Crystal & Space group & Case & Theory & Result \\
\hline
Sb₂TaNbS₈ & - & freestanding sheet & DFT (PBEsol) & mean distance to the nearest neighbour 2.475 Å; height between the outermost atoms 2.904 Å; lattice constant a 7.084 Å; lattice constant b 12.99 Å; mean distance from the S site to its first shell of neighbours 2.917 Å \\
Mn₂IrPd & C2/m & +2% equibiaxial strain in (001), other strain components zero & DFT (PBEsol) & mean distance to the nearest neighbour 2.641 Å; shortest distance from Ir to its first shell of neighbours 2.633 Å; longest distance from Ir to its first shell of neighbours 2.816 Å \\
WTe₂ & - & freestanding sheet, +4% in-plane uniaxial strain perpendicular to the shortest lattice vector, other dimensions fixed & DFT (PBE) & mean distance to the nearest neighbour 2.760 Å; height between the outermost atoms 4.126 Å; shortest distance from Te to its first shell of neighbours 2.711 Å; longest distance from Te to its first shell of neighbours 2.907 Å \\
TiWS₂Se₂ & - & freestanding sheet & DFT (PBE) & mean distance to the nearest neighbour 2.462 Å; height between the outermost atoms 3.271 Å; lattice constant a 3.309 Å; lattice constant b 5.829 Å; mean distance from the Ti site to its 6 nearest neighbours 2.497 Å \\
AuAlSSe & Cc & same cell size and shape as AgAlSSe & DFT (r2SCAN) & mean distance to the nearest neighbour 2.314 Å; mean distance from the Au site to its 4 nearest neighbours 2.777 Å \\
GaTe & - & freestanding sheet, same cell size and shape as GaSe & DFT (PBE) & mean distance to the nearest neighbour 2.540 Å; height between the outermost atoms 5.294 Å; mean distance from the Te site to its 3 nearest neighbours 2.622 Å \\
HfMoN₂ & P6̄m2 & [112̄0]–[0001] shear strain: +1.5% & DFT (PBEsol) & mean distance to the nearest neighbour 2.177 Å; shortest distance from Hf to its first shell of neighbours 2.274 Å; longest distance from Hf to its first shell of neighbours 2.309 Å \\
MgAl2 & Fd-3m & +1.5% biaxial strain in the (001) plane, other dimensions held & DFT (PBEsol) & mean distance to the nearest neighbour 2.869 Å; shortest distance from Mg to its first shell of neighbours 3.172 Å; longest distance from Mg to its first shell of neighbours 3.337 Å \\
As₂SeS₂ & - & freestanding sheet, under an in-plane biaxial strain of +2% & DFT (PBE) & mean distance to the nearest neighbour 2.319 Å; height between the outermost atoms 2.946 Å; shortest distance from S to its first shell of neighbours 2.280 Å; longest distance from S to its first shell of neighbours 2.311 Å \\
SrZrO₃ & Imma & [010]–[001] shear strain: +3.6% & DFT (PBEsol) & mean distance to the nearest neighbour 2.163 Å; shortest distance from Zr to its first shell of neighbours 2.083 Å; longest distance from Zr to its first shell of neighbours 2.098 Å \\
Gd2CoGa4Al4 & P4/mmm & +1.2% shear strain between [110] and [001] & DFT (PBE) & mean distance to the nearest neighbour 2.744 Å; shortest distance from Co to its first shell of neighbours 2.481 Å; longest distance from Co to its first shell of neighbours 2.501 Å \\
MnMgOS & Cm & same cell size and shape as MnFeOS & DFT (PBE) & mean distance to the nearest neighbour 2.053 Å; mean distance from the Mg site to its first shell of neighbours 1.898 Å \\
W₂Te₃S & - & freestanding sheet, under an in-plane biaxial strain of -1.5% & DFT (PBEsol) & mean distance to the nearest neighbour 2.545 Å; height between the outermost atoms 3.795 Å; shortest distance from W to its first shell of neighbours 2.387 Å; longest distance from W to its first shell of neighbours 2.712 Å \\
CdMgGa₄O₈ & F4̄3m & +2% equibiaxial strain in (001), other strain components zero & DFT (PBEsol) & mean distance to the nearest neighbour 2.026 Å; shortest distance from O to its first shell of neighbours 2.005 Å; longest distance from O to its first shell of neighbours 2.136 Å \\
In₂Al₄NAs₅ & P3m1 & same cell size and shape as Ga₂Al₄NAs₅ & DFT (PBEsol) & mean distance to the nearest neighbour 2.302 Å; mean distance from the In site to its 4 nearest neighbours 2.442 Å \\
cubic LaAlO₃ & Pm3̄m & +1.5% equibiaxial strain in (001), other strain components zero & DFT (PBEsol) & mean distance to the nearest neighbour 2.060 Å; shortest distance from O to its first shell of neighbours 1.888 Å; longest distance from O to its first shell of neighbours 1.916 Å \\